Computed values

Calculations on the band of the wag of NH2 bonded to Si (one mode per cell) at the reacting site after the step N-H* + SiMe3(NMe2) → N-SiMe3* + HNMe2 on NH2/NH-terminated β-Si3N4(10-10) (4.5 NH2 nm⁻², 4.5 NH nm⁻²) (1.3 nm² surface cell) with r2SCAN+rVV10 (remark: the product may have lower forms; less sure, as it couples to atoms that were held) yield a contrib. of named motion to band of 67 %.
With r2SCAN+rVV10, we obtain for the band of the Hf-O stretch of O bonded to Hf and Zn (mixed with the motion of the slab's own bonds; one mode per cell) at the reacting site after the step Hf-O-H* + ZnEt2 → Hf-O-ZnEt* + C2H6 (earlier: HfCl4 binds at O-H and loses Cl as HCl, then H2O replaces the grafted group's Cl with OH, releasing HCl (three times)) on α-cristobalite SiO2(101) slab bearing 4.9 single silanols (≡Si-OH) per square nanometer of surface (1.6 nm² surface cell) (remark: the product may have lower forms; less sure, as it couples to atoms that were held) a contrib. of named motion to band of 45 %.
Calculations on the band of the skeletal bend at C bonded to three C and Ru (the 3rd highest in wavenumber of 3 such; 2 modes per cell) at the reacting site after the step Ru(dmbd)(CO)3 → Ru(dmbd)(CO)2* + CO* (dmbd = 2,3-dimethylbutadiene) on bare molybdenum (110) substrate (1.1 nm² surface cell) with r2SCAN+rVV10 (remark: the product may have lower forms) yield a contrib. of named motion to band of 35 %.